Computed values

formula & system & theory & shortest distance from the central boron atom to a ligand nitrogen atom [angstrom] & longest B–N distance from the central atom to a ligand [angstrom] & smallest N–B–N bond angle [°] & widest N–B–N angle [°] \\
\hline
gaseous B(NCO)3⁺ & doublet, cation of: tris(isocyanato)borane & ωB97X-D3(BJ) & 1.370 & 1.454 & 104 & 131 \\